According to WC, Y2HfN (yttrium hafnium nitride) (Immm) (remark: doubtful: it includes the strain energy of another functional's geometry) has a formation energy of -1.0 eV per atom.
At the LDA+SOC level, LuNaPoTe (R3m) (1/1 SL) (remark: doubtful: it includes the strain energy of another functional's geometry) shows a formation energy of -1.0 eV per atom.
According to optB88-vdW, ordered Hf0.5Ti0.5Sn (P4/mmm) has a formation energy of -0.1 eV per atom.
According to DFT (PBEsol), the Ti-Ru-Ni compound TiRuNi2 (P4/mmm) has a formation energy of -0.4 eV per atom.
According to DFT (r2SCAN), the Sr-Rh-Zn compound SrRh3Zn2 (P6/mmm) has a formation energy of -0.4 eV per atom.
At the DFT (LDA) level, VNb2C2 (vanadium niobium carbide) (R-3m) (remark: doubtful: it includes the strain energy of another functional's geometry) shows a formation energy of -0.5 eV per atom.
At the hybrid DFT (HSE06) level, MnZn3Te4 (P-42m) shows a formation energy of -0.6 eV per atom.
According to hybrid DFT (HSE06), GaGeSbSe4 (R3m) (remark: doubtful: it includes the strain energy of another functional's geometry) has a formation energy of -0.3 eV per atom.
At the TPSS level, ordered KMgP0.5Sb0.5 (P4mm) shows a formation energy of -0.6 eV per atom.
According to LAK, the La-Ir-Al compound LaIrAl6 (P4/mmm) has a formation energy of -0.6 eV per atom.
According to hybrid DFT (HSE06), Ca2Ag5AuGa4 (Immm) has a formation energy of -0.3 eV per atom.
According to PET-OMAD-S (machine-learned potential), Mg3PtZn3Ge2 (P-62m) has a formation energy of -0.3 eV per atom.